rev-vdW-DF2 predicts that the band of the bend of GeH bonded to three Si (4 modes per cell) at the reacting site before the step H* + H* → H2(g) (at two neighbouring top atoms (Ge-H and Ge-H)) on (111)-oriented Si with H surface termination (simulation cell of 1.2 nm²) has an intensity-weighted average harmonic wavenumber of 552 cm^-1.
rev-vdW-DF2 predicts that CH2NH adspecies on the Al termination of NiAl(100) has a shortest interfacial C–Al bond, adsorbate C to surface Al of 2.08 angstrom, a shortest interfacial N–Al bond, adsorbate N to surface Al of 1.96 angstrom, a longest C-H bond length in the adsorbate of 1.11 angstrom, a length of the C–N bond in the adsorbed state of 1.52 angstrom and a length of the N–H bond in the adsorbed state of 1.03 angstrom.
HSE06 ΔSCF on r2SCAN+rVV10 geometries predicts that a C atom (in C7H9MgO3; bonded to H and 2 C; C-C 1.37 to 1.44 Å) of the adsorbed product of the step O-Mg(EtCp)* + O3 → O-Mg(EtCpO3)* (earlier: Mg(EtCp)2 binds at O-H and loses EtCp as EtCpH) on α-cristobalite SiO2(101) with 4.9 single silanols per nm² (coverage 0.61 per nm²) (remark: its lab check passed, but had no case like this; the product may have lower forms) has a C 1s core ionization energy (relative to the vacuum level of the surface with no adsorbate, calibrated using one experimental peak) of 290.18 eV.
RPBE//r2SCAN+rVV10 gives the reaction O-H* + O-Ta(NMe2)4* → (O)2Ta(NMe2)3* + HNMe2 (later ligand exchange; following O-H* + Ta(NMe2)5 → O-Ta(NMe2)4* + HNMe2; the grafted Ta is bonded to one O and one OH of the surface) on amorphous Ta2O5 with 4.7 OH groups per square nanometer (surface supercell of 1.27 nm²) (remark: not checked against measurements; one patch of a glass that a learned potential made) a reaction energy ΔEr to the isolated products of -1.35 eV, a ΔEr at the best site identified, products at infinite separation of -1.56 eV, a reaction energy with products still adsorbed of -0.93 eV and a desorption energy of the gaseous product of -0.42 eV.
r2SCAN+rVV10 gives a top Ni atom (originally bonded to 5 F) carrying 1 C2H5 (the surface has 1 F fewer) on NiF2(110) surface (cell area 1.20 nm²) a Bader atomic charge of Ni of 1.25 e, a Q_Bader(ligands, total) of -0.26 e, an outward displacement Δz of the nickel atom of 0.18 angstrom, a shortest Ni–surface bond length of 2.05 angstrom and a number of surface bonds retained by the Ni atom of 5.
PBE0-D3(BJ)//ωB97X-D3(BJ) predicts that the gas-phase proton-transfer reaction RuO(OH)2F2 + H2O → RuO(OH)3F + HF (remark: the same calculation in ωB97M-V missed its lab check on transition metals' reaction enthalpies) has a ΔrH(298 K) of -21.7 kJ/mol.
rev-vdW-DF2 gives the reaction H2O* + O* → 2 OH* on Al-terminated Ni2Al3(10-11) (remark: this method missed its lab check) an Ea relative to separately adsorbed reactants of 0.12 eV.
RPBE//rev-vdW-DF2 gives adsorbed CH2NH2 → adsorbed CHNH2 + adsorbed H on θ-CuAl2(101) with Al/Cu termination (remark: not checked against measurements) an energy change of the surface reaction, each species adsorbed on its own of 0.58 eV.
DD-PBE0 on r2SCAN geometries predicts that an additional rhodium atom in the amorphous Ta3N5 matrix (lowest-energy site per supercell, averaged over supercells) (remark: not checked against measurements; a learned potential made the glass; charge or spin leaves the guest in some cells; a charge between them is left out, as it didn't stay on the guest) has a transition level (1+/1-) above Ev of 1.60 eV.
r2SCAN+rVV10 with HSE06 band edges predicts that the Ar_i defect in Al2SbAs (P-4m2) (ordered alloy, chemical potentials referenced to the elemental phases) (remark: a lower state may be missing; not checked against measurements) has a formation energy with the Fermi level at midgap of 3.64 eV and a most stable charge state with the Fermi level at midgap of 0.00 e.
B3LYP-D4/C-PCM gives the second transition state in the aqueous cleavage of the Si-P bond of Si(OH)3-PH2 (a cluster model of phosphorus-doped silicon) by HF (3 further explicit waters, etchant at 1 mol/L, associative path; at this point: Si-P breaks and H transfer) a Si(central)–P(leaving) bond length of 2.418 angstrom and an imag. freq. (abs. value) of 1100 cm^-1.
PBEsol on HSE06 geometries gives the Ir_i defect in wurtzite gallium mononitride (charge +2, spin 1/2, about Cs symmetry, nucleus: N with 4 Ga at 1.89 to 1.95 Å, 4.05 Å from the atom with the most spin) (remark: this charge is never the stable one) an isotropic part of the nitrogen-14 hyperfine tensor of 7.51 MHz, an axial part b of the ¹⁴N hyperfine interaction (A∥ = a_iso + 2b) of 2.67 MHz, a quadrupolar coupling constant CQ for nitrogen-14 of 0.52 MHz and a local spin population from Voronoi analysis of 0.052 electrons.
harmonic transition-state theory on rev-vdW-DF2 gives the decomposition of adsorbed Al(C2H5)3 to adsorbed Al(C2H5)2 and C2H5 over Al/Rh-terminated RhAl(110) with 15.8 preadsorbed rhodium atoms per square nanometer (A = 1.01 nm²) (remark: this method missed its lab check on clean surfaces' barriers; may be too fast, as any rise to the separated fragments isn't counted) a log10 of the reactive sticking coefficient at 300 °C of 0.0.
HSE06 predicts that the Rh_i defect in β-trisilicon tetranitride (charge -2, spin 1/2, about C3h symmetry, nucleus: N with 3 Si at 1.73 to 1.78 Å and 1 Rh at 2.55 Å, 2.55 Å from the atom with the most spin, mean of 3 alike) (remark: this charge is never the stable one) has an isotropic part of the nitrogen-14 hyperfine tensor of 16.2 MHz, an axial part b of the ¹⁴N hyperfine interaction (A∥ = a_iso + 2b) of 2.70 MHz, a quadrupolar coupling constant CQ for nitrogen-14 of -1.66 MHz, a quadrupole asymmetry parameter of 0.23, a local spin population from Voronoi analysis of 0.055 electrons and an integrated s spin density inside the atomic PAW sphere of 0.006 electrons.
LAK ΔSCF on r2SCAN geometries gives the metal atom (of those within 4 Å) whose 1s level changes most at an O vacancy (charge +2) in amorphous In-Ga-Zn-O (In:Ga:Zn = 2:3:1) (remark: not checked against measurements; a learned potential made the glass; without the cell's charged background, about 0.2 eV higher per unit of positive charge; some sites include a lasting rearrangement of the glass) a site-averaged In 3d CLS in 4-fold oxygen coordination (4 sites, site BE minus mean In BE in the defect-free film) of 0.57 eV, a site-averaged In 3d CLS in 5-fold oxygen coordination (9 sites, site BE minus mean In BE in the defect-free film) of 0.47 eV, a Zn 2p binding energy minus its mean value in the defect-free film (averaged over 4 Zn sites) of 0.41 eV, a lowest Zn 2p chemical shift from the mean zinc binding energy in the defect-free film (4 sites where the atom is zinc) of -0.01 eV and a Zn 2p core-level binding energy shift relative to the Zn average in the defect-free film (maximum over 4 sites where the atom is Zn) of 0.94 eV.
r2SCAN+rVV10 predicts that layered hexagonal (held flat) GaN with Mg on 16.7% of the cation sites and Zr on 16.7% of the cation sites (clamped to the wurtzite phase's (0001) plane at 0% biaxial strain, one quasi-random Ga32Mg8Zr8N48 cell) has an effective coordination number (ECN) of N of 3.3 and a d_mean(N), bond length of 1.914 angstrom.